formula; symmetry; functional; L* (CIELAB colour); color coordinate a*; b*; CIELAB chroma C*
cubic CuIrRhGe; F-43m, no. 216; DFT (r2SCAN); 77; 1; 4; 4
orthorhombic Au2Ag6Sb; Immm, no. 71; DFT (r2SCAN); 88; 2; 6; 6
orthorhombic Zn5Pt6Zr; Cmmm, no. 65; DFT (r2SCAN); 79; 0.00; 1; 1
cubic AlAg4; P2_13, no. 198; DFT (r2SCAN); 87; -1; -1; 1
tetragonal Pt7HfSi2; I4/mmm, no. 139; DFT (r2SCAN); 79; -2; -1; 3
orthorhombic Pd2Ba2Si; Fdd2, no. 43; DFT (r2SCAN); 75; 5; 8; 10
orthorhombic RhVNb; Imma, no. 74; DFT (r2SCAN); 83; -1; 2; 2
orthorhombic Ni2Sc6Ge; Immm, no. 71; DFT (r2SCAN); 76; 0.00; 3; 3